We ran DFT (r2SCAN) on the (10-10) face of hexagonal FePt$_6$V$_2$ [No. 189] (12.7 Å thin film) (remark: not the ground state) and found that its avg. NN distance r$_{NN}$ is 2.613 Å, its distance between the top and bottom atomic planes of the slab is 11.14 Å and its minimum interatomic distance is 2.543 Å.

When the (11-20) face of trigonal N$_4$Nb$_2$TaV [No. 156] (4.3 Å thin film) is calculated with DFT (PBEsol), the avg. NN distance r$_{NN}$ is 2.041 Å, the distance between the top and bottom atomic planes of the slab is 2.780 Å and the minimum interatomic distance is 1.937 Å.

When the (110) surface of Sr2CdPAs [Cmc21] (12.6 Å film) is calculated with hybrid DFT (HSE06), the avg. NN distance r$_{NN}$ is 2.745 Å, the distance between the top and bottom atomic planes of the slab is 12.21 Å and the minimum interatomic distance is 2.544 Å.

When the (100) face of tetragonal NbPd$_8$ [No. 139] (8.2 Å thin film) is calculated with DFT (r2SCAN), the avg. NN distance r$_{NN}$ is 2.690 Å, the distance between the top and bottom atomic planes of the slab is 6.835 Å and the minimum interatomic distance is 2.671 Å.

When the (10-11) face of rhombohedral Ni$_7$Ti$_6$ [No. 166] (4.0 Å thin film) is calculated with DFT (r2SCAN), the avg. NN distance r$_{NN}$ is 2.389 Å, the distance between the top and bottom atomic planes of the slab is 3.416 Å and the minimum interatomic distance is 2.322 Å.

We ran DFT (r2SCAN) on the (010) surface of V5Ge [Cmmm] (12.2 Å film) and found that its avg. NN distance r$_{NN}$ is 2.540 Å, its distance between the top and bottom atomic planes of the slab is 10.27 Å and its minimum interatomic distance is 2.445 Å.

We ran DFT (r2SCAN) on the (010) surface of Cr5Fe3 [Cmmm] (5.9 Å film) (remark: doubtful) and found that its avg. NN distance r$_{NN}$ is 2.421 Å, its distance between the top and bottom atomic planes of the slab is 4.242 Å and its minimum interatomic distance is 2.346 Å.

We ran DFT (PBEsol) on a (110) film of Sr2AuBi (about 8 Å thick, with As for the outermost Bi) and found that its avg. NN distance r$_{NN}$ is 3.227 Å, its separation of the outermost nuclei along the surface normal is 5.341 Å and its distance from a substituent to the closest unsubstituted atom of the slab is 3.196 Å.

We ran DFT (r2SCAN) on the (110) face of tetragonal Pt$_2$ScZn [No. 123] (9.3 Å thin film) and found that its avg. NN distance r$_{NN}$ is 2.687 Å, its distance between the top and bottom atomic planes of the slab is 7.220 Å and its minimum interatomic distance is 2.643 Å.

We ran DFT (r2SCAN) on the (001) face of monoclinic CoScSi$_2$Zr [No. 12] (8.2 Å thin film) and found that its avg. NN distance r$_{NN}$ is 2.461 Å, its distance between the top and bottom atomic planes of the slab is 6.323 Å and its minimum interatomic distance is 2.248 Å.

When the (001) face of cubic BiRhSe [No. 198] (9.4 Å thin film) is calculated with DFT (r2SCAN), the avg. NN distance r$_{NN}$ is 2.513 Å, the distance between the top and bottom atomic planes of the slab is 7.950 Å and the minimum interatomic distance is 2.375 Å.

We ran DFT (r2SCAN) on the (11-20) face of rhombohedral Co$_2$FeNi$_2$ [No. 160] (4.9 Å thin film) and found that its avg. NN distance r$_{NN}$ is 2.348 Å, its distance between the top and bottom atomic planes of the slab is 3.904 Å and its minimum interatomic distance is 2.333 Å.

When the (110) face of monoclinic Au$_4$Cu$_5$Zn [No. 12] (11.2 Å thin film) is calculated with DFT (r2SCAN), the avg. NN distance r$_{NN}$ is 2.598 Å, the distance between the top and bottom atomic planes of the slab is 10.29 Å and the minimum interatomic distance is 2.518 Å.

We ran DFT (r2SCAN) on the (110) face of tetragonal Hf$_3$MoRu$_2$ [No. 123] (4.5 Å thin film) and found that its avg. NN distance r$_{NN}$ is 2.632 Å, its distance between the top and bottom atomic planes of the slab is 2.442 Å and its minimum interatomic distance is 2.624 Å.

When the (11-20) face of trigonal Ge$_2$MgSrZn$_2$ [No. 164] (6.4 Å thin film) is calculated with DFT (r2SCAN), the avg. NN distance r$_{NN}$ is 2.692 Å, the distance between the top and bottom atomic planes of the slab is 4.672 Å and the minimum interatomic distance is 2.522 Å.

When the (11-20) face of rhombohedral CHf$_2$Zn [No. 166] (6.5 Å thin film) is calculated with DFT (r2SCAN), the avg. NN distance r$_{NN}$ is 2.320 Å, the distance between the top and bottom atomic planes of the slab is 4.863 Å and the minimum interatomic distance is 2.109 Å.

We ran DFT (r2SCAN) on the (110) face of tetragonal Al$_5$Fe$_3$ [No. 123] (4.1 Å thin film) and found that its avg. NN distance r$_{NN}$ is 2.518 Å, its distance between the top and bottom atomic planes of the slab is 2.998 Å and its minimum interatomic distance is 2.489 Å.

When the (010) face of orthorhombic Cr$_5$V [No. 65] (6.0 Å thin film) is calculated with DFT (r2SCAN), the avg. NN distance r$_{NN}$ is 2.434 Å, the distance between the top and bottom atomic planes of the slab is 4.017 Å and the minimum interatomic distance is 2.406 Å.

When the (100) face of tetragonal InTi$_3$ [No. 139] (8.0 Å thin film) is calculated with DFT (r2SCAN), the avg. NN distance r$_{NN}$ is 2.796 Å, the distance between the top and bottom atomic planes of the slab is 6.471 Å and the minimum interatomic distance is 2.754 Å.

We ran hybrid DFT (HSE06) on the (001) face of monoclinic AuKS$_3$ [No. 15] (6.9 Å thin film) and found that its avg. NN distance r$_{NN}$ is 2.346 Å, its distance between the top and bottom atomic planes of the slab is 5.994 Å and its minimum interatomic distance is 2.071 Å.

We ran DFT (r2SCAN) on the (110) face of tetragonal AgGaPd$_2$ [No. 123] (6.2 Å thin film) and found that its avg. NN distance r$_{NN}$ is 2.601 Å, its distance between the top and bottom atomic planes of the slab is 4.441 Å and its minimum interatomic distance is 2.479 Å.

We ran DFT (r2SCAN) on the (101) surface of Ti3Bi [I4/mcm] (11.8 Å film) and found that its avg. NN distance r$_{NN}$ is 2.681 Å, its distance between the top and bottom atomic planes of the slab is 11.34 Å and its minimum interatomic distance is 2.356 Å.

When the (110) face of tetragonal AlCr [No. 129] (12.6 Å thin film) is calculated with DFT (r2SCAN), the avg. NN distance r$_{NN}$ is 2.433 Å, the distance between the top and bottom atomic planes of the slab is 10.82 Å and the minimum interatomic distance is 2.253 Å.

When the (11-20) face of rhombohedral AgAl$_4$Ni$_3$ [No. 160] (4.1 Å thin film) is calculated with DFT (PBEsol) (remark: doubtful: the cells may differ in a second way, such as a distortion that only some of them made, so their differences needn't come from the stated change), the avg. NN distance r$_{NN}$ is 2.473 Å, the distance between the top and bottom atomic planes of the slab is 2.975 Å and the minimum interatomic distance is 2.177 Å.